Q: What does r²SCAN give for a neutral B vacancy in orthorhombic ruthenium diboride (24-atom cell, Ru-rich)?
A: The formation energy is 0.75 eV.

Q: What does MACE-MPA-0+D3(BJ) (machine-learned potential) give for a neutral Se vacancy (site 3 of 4) in ordered W0.25Mo0.75Se2 (space group Pmm2, #25) (24-atom cell, from the pure elements)?
A: The formation energy is 2.94 eV.

Task: estimate the GGA-PBEsol result for a neutral C vacancy in Ta4CN (space group P-3m1, #164) (24-atom cell, from the pure elements).
Answer: formation energy 3.05 eV

Task: estimate the r2SCAN+D4 result for a neutral Cd vacancy in ZnCdMgO3 (space group P3m1, #156) (24-atom cell, from the pure elements).
Answer: formation energy 4.33 eV

Q: What does GGA-PBEsol give for a neutral H interstitial in Al4As3P (space group P-43m) (32-atom cell, from the pure elements)?
A: The formation energy is 1.86 eV.

Q: What does r²SCAN give for a neutral Ni vacancy in D019 Ni3Zr (24-atom cell, Ni-rich)?
A: The formation energy is 1.62 eV.

Task: estimate the r2SCAN+D3(BJ)-ATM result for a neutral Hf interstitial in HfO2 (space group P42/nmc) (48-atom cell, O-rich) (remark: doubtful: it includes the strain energy of another functional's geometry).
Answer: formation energy 16.56 eV

Task: estimate the PBE+D3(BJ) result for a neutral In vacancy in InAl2As3 (space group P3m1) (24-atom cell, from the pure elements) (remark: doubtful: it includes the strain energy of another functional's geometry).
Answer: formation energy 2.27 eV

Task: estimate the PET-OMat-S (machine-learned potential) result for a neutral Ce vacancy in CeTh2O6 (space group Immm, #71) (36-atom cell, from the pure elements).
Answer: formation energy 16.35 eV

Q: What does GGA-PBEsol give for a neutral In vacancy (site 2 of 2) in defect chalcopyrite zinc indium telluride (35-atom cell, from the pure elements)?
A: The formation energy is 2.26 eV.

Task: estimate the GGA-PBEsol result for a neutral Li vacancy in BiNbLi2O6 (space group R-3, #148) (40-atom cell, from the pure elements).
Answer: formation energy 5.16 eV

Q: What does r²SCAN give for a neutral Te vacancy (site 3 of 3) in Sn4Ge2Se3Te3 (space group P3m1) (36-atom cell, from the pure elements)?
A: The formation energy is 2.18 eV.

Task: estimate the MACE-MPA-0+D3(BJ) (machine-learned potential) result for a neutral Se-on-Mo antisite (next to 3 S and 3 Se) in Mo2SSe3 (space group P3m1) (24-atom cell, from the pure elements).
Answer: formation energy 4.28 eV

Q: What does PBE+D3(BJ) give for a neutral Al vacancy (site 5 of 8) in Al8Se5S3 (space group P3m1) (48-atom cell, from the pure elements)?
A: The formation energy is 2.64 eV.

Task: estimate the LDA result for a neutral As vacancy in ordered AlP0.5As0.5 (space group R3m, #160) (under +1.2% of biaxial strain in the (0001) plane ({111} on the underlying cubic axes), 28-atom cell, from the pure elements) (remark: doubtful: it includes the strain energy of another functional's geometry).
Answer: formation energy 4.49 eV

Q: What does PET-OMAD-S (machine-learned potential) give for a neutral Ge vacancy in W3Ge2Si4 (space group Fmm2) (27-atom cell, from the pure elements)?
A: The formation energy is 1.72 eV.

Q: What does GGA-PBEsol give for neutral interstitial H in ordered Ga0.5Al1.5O3 (space group R3, #146) (40-atom cell, from the pure elements)?
A: The formation energy is 3.78 eV.

Q: What does GGA-PBE give for a neutral Al-on-Ag antisite in AgAl3 (space group Cmmm) (32-atom cell, Ag-rich) (remark: doubtful: it includes the strain energy of another functional's geometry)?
A: The formation energy is 0.02 eV.

Task: estimate the SevenNet-0 (machine-learned potential) result for a neutral Pt-on-Al antisite defect in AlPtMo6 (space group Pm-3, #200) (32-atom cell, from the pure elements).
Answer: formation energy 0.34 eV

Task: estimate the GGA-PBEsol result for a neutral O vacancy (site 5 of 6) in HfZr3O8 (space group Pmm2) (24-atom cell, from the pure elements) (remark: doubtful: it includes the strain energy of another functional's geometry).
Answer: formation energy 6.16 eV

Q: What does r²SCAN give for a neutral Ge-on-W antisite defect (next to 10 Si) in ordered WGe0.25Si1.75 (space group Amm2, #38) (24-atom cell, from the pure elements) (remark: doubtful: it includes the strain energy of another functional's geometry)?
A: The formation energy is 6.03 eV.

Task: estimate the r²SCAN result for a neutral Ta vacancy (next to 6 Si, 2 Ta and 4 W) in TiWTa2Si4 (space group Pmm2, #25) (32-atom cell, from the pure elements).
Answer: formation energy 2.20 eV

Q: What does r²SCAN give for a neutral Sn vacancy in Sn3Zn2O8 (space group P6_3mc, #186) (26-atom cell, from the pure elements)?
A: The formation energy is 10.41 eV.

Q: What does PET-OMat-S (machine-learned potential) give for a neutral Nb-on-Sb antisite defect in Li2SbNbO6 (space group R-3, #148) (40-atom cell, from the pure elements)?
A: The formation energy is -3.94 eV.

Task: estimate the PBE+D3 result for a neutral Sn self-interstitial in Sn3S5Se (space group P3m1, #156) (36-atom cell, from the pure elements) (remark: doubtful: it includes the strain energy of another functional's geometry).
Answer: formation energy 0.56 eV

Task: estimate the PET-OMat-S (machine-learned potential) result for a neutral Ga vacancy (site 2 of 4) in Ga2InAs3 (space group P1, #1) (24-atom cell, from the pure elements).
Answer: formation energy 2.95 eV

Task: estimate the LDA result for a neutral O vacancy (next to 1 Al and 1 Ta) in Ba2AlTaO6 (space group P4/mmm) (40-atom cell, from the pure elements) (remark: doubtful: it includes the strain energy of another functional's geometry).
Answer: formation energy 6.57 eV

Task: estimate the GGA-PBE result for a neutral N vacancy (site 1 of 2) in beta-germanium nitride (space group P6_3/m, #176) (28-atom cell, Ge-rich).
Answer: formation energy 2.44 eV

Task: estimate the GGA-PBEsol result for a neutral Hf vacancy in ReHfSi (space group P31m, #157) (27-atom cell, from the pure elements).
Answer: formation energy 5.39 eV

Task: estimate the LDA result for a neutral S interstitial in 2H-MoS2 (space group P63/mmc) (under +0.75% of biaxial strain in the (0001) plane, 24-atom cell, Mo-rich).
Answer: formation energy 4.19 eV

Q: What does r2SCAN+D3(BJ) give for a neutral Ga vacancy (site 1 of 8) in ordered GaSe0.625S0.375 (space group P3m1, #156) (48-atom cell, from the pure elements)?
A: The formation energy is 3.63 eV.

Q: What does GGA-PBEsol give for a neutral Na vacancy in TiNaKO3 (space group C2/c, #15) (36-atom cell, from the pure elements)?
A: The formation energy is 4.11 eV.